Computed values

| compound | symmetry | theory | mean Pb–neighbor distance (4 nearest neighbors) [Å] |
|---|---|---|---|
| BaPbF2ClI | Pm, monoclinic | DFT (PBEsol) | 2.555 |
| SnPbSi3Ge5 | P1, triclinic | DFT (PBEsol) | 2.696 |
| PbGeF4 | P21, monoclinic | rVV10 | 2.513 |